Task: estimate the r2SCAN+U+rVV10 result for VCl3 in P63/mcm.
Answer: formation energy -1.5 eV/atom
As measured, VCl3 (BiI3 type, R-3) has a formation enthalpy of -581 kJ/mol, or -1.51 eV/atom.

Task: estimate the r2SCAN+rVV10 result for K4Na2S3 in Ama2.
Answer: formation energy -1.3 eV/atom

Task: estimate the PBEsol result for LaNiSn in Pnma.
Answer: formation energy -0.7 eV/atom

Task: estimate the r2SCAN+U result for MnVCl6 in C2.
Answer: formation energy -1.4 eV/atom